Calculated properties

Be/O co-substituted zinc-blende Al0.67Sc0.33N with cation-site Be and anion-site O fractions of 2.08% and 2.08% respectively, zero stress, one Al31Sc16BeN47O special quasirandom structure (SQS); r2SCAN+rVV10 (remark: not checked against measurements); E − Ewz: 104.9 meV per formula unit